DFT results

Within r2SCAN + spin-orbit coupling, electrons in MgGeP2 [I-42d] is found to have a Seebeck coefficient at 600 K (doping 1e+18 per cm³) of -610 μV/K, a Seebeck coefficient at 600 K (doping 1e+19 per cm³) of -412 μV/K, a Seebeck coefficient at 600 K (doping 1e+20 per cm³) of -223 μV/K and a Seebeck coefficient at 600 K (doping 1e+21 per cm³) of -91 μV/K.
orthorhombic gadolinium manganite was studied in r2SCAN+U (remark: without LO-TO splitting), where its top optical phonon equals 614 cm⁻¹.
Holes in BaNbO3 [P63/mmc] was studied in r2SCAN + spin-orbit coupling (remark: The undoped crystal's own electrons and holes change the coefficient by 10 μV/K or more up to 10¹⁹ per cm³ at 300 K, up to 10²⁰ at 600 K and up to 10²⁰ at 900 K, and the second set's often at heavier doping and lower temperature too. Those values hang on the gap, and on giving electrons and holes the same relaxation time. r2SCAN usually makes a gap too narrow. HSE06 gives these bands a gap of 0.84 eV), where its Seebeck coefficient at 300 K (doping 1e+18 per cm³) equals 93 μV/K, its Seebeck coefficient at 300 K (doping 1e+19 per cm³) equals 189 μV/K, its Seebeck coefficient at 300 K (doping 1e+20 per cm³) equals 164 μV/K and its Seebeck coefficient at 300 K (doping 1e+21 per cm³) equals 49 μV/K.
Within r2SCAN+U, tetragonal ZnMnSe₂O₈ [I4̄m2, tetragonal] is found to have a net moment of 0.0 μB per atom.
Within r2SCAN+rVV10 and r2SCAN, monoclinic In₂Cu₂Te₃S [C2, monoclinic] is found to have a mean longitudinal polar phonon of 23 meV.
Within r2SCAN + spin-orbit coupling, free carriers (electrons) in monoclinic Sn₄Sr₄O₁₁ [Pm, monoclinic] (remark: The undoped crystal's own electrons and holes change the coefficient by 10 μV/K or more up to 10¹⁹ per cm³ at 600 K and up to 10¹⁹ at 900 K, and the second set's often at heavier doping and lower temperature too. Those values hang on the gap, and on giving electrons and holes the same relaxation time. r2SCAN usually makes a gap too narrow. HSE06 gives these bands a gap of 0.64 eV) is found to have a Seebeck coefficient at 300 K (doping 1e+18 per cm³) of -369 μV/K, a Seebeck coefficient at 300 K (doping 1e+19 per cm³) of -183 μV/K and a Seebeck coefficient at 300 K (doping 1e+20 per cm³) of -54 μV/K.
Within r2SCAN meta-GGA, trigonal silver(I) hexafluoroarsenate [P3̄1c, trigonal] is found to have an electronic permittivity of 2.22, an ionic permittivity of 2.60, a refractive index of 1.49, a birefringence of 0.022, a reflectance below the gap of 0.039 and an electronic polarisability of 7.76 Å³ per formula unit.
Within r2SCAN meta-GGA, orthorhombic LaOSe [Cmce, orthorhombic] is found to have a mean longitudinal polar phonon of 39 meV.